First-principles data

RPA+ on HSE06's orbitals run on ordered zinc-blende Si0.5Ge0.5, vanadium interstitial migration, charge state 0, unpaired electrons: 1 (remark: If the spin changes on the way, to 5 unpaired electrons, the barrier in r2SCAN could be as low as 0.89 eV; If the spin changes on the way, to 5 unpaired electrons, the barrier in HSE06 could be as low as 0.68 eV; If the spin changes on the way, to 3 unpaired electrons, the barrier in r2SCAN could be as low as 1.07 eV; If the spin changes on the way, to 3 unpaired electrons, the barrier in HSE06 could be as low as 0.86 eV) finished: migration barrier (in all three dimensions) = 1.58 eV
hybrid DFT (HSE06) run on CuTe2I (space group P21/c) finished: computed layer band gap = 1.83 eV
r2SCAN with HSE06 band edges run on Bi12SnO20 (space group I23), N on O's site, site 8c at 0.39 0.39 0.39 (remark: further charges may be stable) finished: emission width at 300 K (electron capture at charge 0) = 0.52 eV
r2SCAN with HSE06 band edges run on KNaLaNbO5 (space group P4/nmm), Mg_La defect (remark: further charges may be stable) finished: transition level above valence band (0/-1) = 1.61 eV, transition level below conduction band (0/-1) = 3.46 eV
r2SCAN+rVV10 with HSE06 band edges run on V2O5 (space group Cmcm), Ti on V's site, in equilibrium with the phases into which the crystal would decompose finished: formation energy with Fermi level in mid gap = 1.62 eV
r2SCAN+rVV10 run on C4H8CuN4O8 (space group C2/c), (11-1) surface, ending in O (out of HO3) over N, H, O, HO2 (out of HO3) and H, from the bulk band edges finished: electron affinity = 5.31 eV
DFT (r2SCAN) run on (001) Ni3Pt surface (space group Pmmm), outermost layer a half-occupied layer of Ni, subsurface Ni and Pt finished: moment within spheres of topmost atoms (Ni) = 0.98 μB, moment within spheres of topmost atoms (Pt) = 0.36 μB
DFT (r2SCAN) run on (111) CsCl-type MnZn surface, outermost layer Zn, subsurface Mn finished: work function = 4.40 eV
DFT (r2SCAN) run on Pt3CuAg2 (space group P-3m1), (0001) surface, ending in Pt over Ag, Pt and Cu finished: work function = 5.85 eV
r2SCAN+U run on (021) CoPt3O6 surface (space group Cmmm), outermost layer 2 O, subsurface O finished: surface energy = 1.37 J/m2
hybrid DFT (HSE06) run on Y2O3, S migration by the interstitial mechanism, bixbyite, charge +2 (remark: this method missed its lab check) finished: migration barrier (in all three dimensions) = 1.28 eV
DFT (r2SCAN) run on Sc4In2O9 (space group P-3c1) finished: energy of formation = -3.14 eV/atom
r2SCAN+rVV10 with HSE06 band edges run on Au(SeO3)Cl (space group P-1), Va_Cl defect, on the 2i (0.27, 0.2, 0.43) site (remark: further charges may be stable) finished: zero phonon line (electron capture at charge +1) = 1.85 eV, relaxation energy (electron capture at charge +1) = 0.66 eV, mean phonon energy (electron capture at charge +1) = 33 meV, classical barrier to nonradiative capture (electron capture at charge +1) = 0.53 eV, emission peak if radiative (electron capture at charge +1) = 1.19 eV, emission width at 300 K (electron capture at charge +1) = 0.46 eV
hybrid DFT (HSE06) run on (11-1) Cu2Ga2Se3S surface (space group C2), outermost layer CuGaSeS, subsurface GaSe2, from the bulk band edges finished: ionization energy = 5.75 eV
DFT (r2SCAN) run on Hf2VFe3 (space group R-3m), (01-12) surface, ending in Hf over 2 Fe and, on the other side, ending in VFe over Hf finished: mean surface energy = 2.66 J/m², mean tensile surface stress averaged over directions = 1.5 N/m
hybrid DFT (HSE06) run on monoclinic zirconium dioxide (space group P2_1/c), C_O–La_Zr pair (remark: the host may rearrange around C_O–La_Zr(+5); C_O–La_Zr(+5) may not be converged; shallow levels aren't counted) finished: highest stable charge = 5 e
hybrid DFT (HSE06) run on zinc-blende ZnS, indium interstitial migration, charge state +1 (remark: this method missed its lab check) finished: migration barrier (in all three dimensions) = 0.33 eV
DFT (r2SCAN) run on ordered Ga0.5Al0.5N (space group I-42d), neutral Va_Al defect, aluminum-rich environment finished: defect formation energy = 9.42 eV
r2SCAN+rVV10 run on (110) Cs2Ge2Se5 surface (space group C2/c), outermost layer Cs, subsurface Se and 2 Se finished: computed gap at face = 2.10 eV
r2SCAN with HSE06 band edges run on Cu2CdSiTeSe3 (space group Cm), interstitial H, in the growth that favours it most finished: formation energy with Fermi level in mid gap = 1.72 eV
r2SCAN+rVV10 with HSE06 band edges run on clausthalite (lead selenide), Bi_Pb defect, in the growth limit that most favours this defect (remark: further charges may be stable) finished: formation energy with Fermi level in mid gap = -0.01 eV
DFT (r2SCAN) run on (130) LuAP surface (space group Imma), outermost layer a half-occupied layer of LuO, subsurface O finished: empty surface states below conduction bottom = 0.75 eV, tensile surface stress averaged over directions = 1.1 N/m
DFT (r2SCAN) run on (001) SrAgVO4 surface (space group P2_1/m), outermost layer O, subsurface Ag and V finished: surface energy = 0.81 J/m2
DD-RSH-CAM run on carlfriesite (CaTe3O8), Va_Te defect, site (0.22, 0.09, 0.86), multiplicity 8, Wyckoff letter f finished: transition level above valence band (-2/-4) = 2.34 eV, transition level below conduction band (-2/-4) = 2.32 eV
DFT (r2SCAN) run on ordered In0.5Al0.5N (space group I-42d), self-trapped hole (remark: no self-trapped carrier was found) finished: trapping energy = 0.00 eV
r2SCAN+rVV10 with HSE06 band edges run on CsCuS4 (space group P2_12_12_1), As_S defect, 4a (0.15, 0.36, 0.85) finished: zero phonon line (hole capture at charge -1) = 1.48 eV, relaxation energy (hole capture at charge -1) = 0.28 eV, mean phonon energy (hole capture at charge -1) = 22 meV, lower bound on the Huang Rhys factor (hole capture at charge -1) = 12.8, classical barrier to nonradiative capture (hole capture at charge -1) = 1.28 eV, emission peak if radiative (hole capture at charge -1) = 1.20 eV
r2SCAN+rVV10 run on (21-30) Ba3N surface (space group P6_3/mcm), outermost layer a half-occupied layer of N, subsurface Ba finished: outer atoms move out from slab middle (N) = -2.61 Å
r2SCAN with HSE06 band edges run on Zn2GaO2N (space group Cmc2_1), F_O defect, host decomposition products as atomic reservoirs finished: formation energy with Fermi level in mid gap = -0.34 eV
r2SCAN with HSE06 band edges run on Bi6HfO8(PO4)2 (space group C2), N_O defect, Wyckoff position 2b at (0, 0.76, 0.5) (remark: further charges may be stable) finished: transition level above valence band (+3/-1) = 1.57 eV, transition level below conduction band (+3/-1) = 2.55 eV
DFT (r2SCAN) run on sinoite (disilicon dinitride oxide), Va_N–H_i pair (remark: v_N–H_i(0) can rearrange into a lower defect; v_N–H_i can rearrange into a lower defect; v_N can rearrange into a lower defect) finished: binding energy (positive if they attract) (v_N(-1) + H_i(+1) → v_N–H_i(0)) = 2.95 eV
hybrid DFT (HSE06) run on monoclinic silicon arsenide, Ge_As defect, on the 4i (0.33, 0, 0.33) site finished: transition level above valence band (0/-1) = 0.29 eV, transition level below conduction band (0/-1) = 1.23 eV
hybrid DFT (HSE06) run on (010) SrCaCu(PO4)2 surface (space group P-1), outermost layer O (out of SrO), subsurface PO (out of CaPO2), O, CaO (out of CaPO2), O, Sr (out of SrO) and Cu, from the bulk band edges finished: ionization energy = 10.42 eV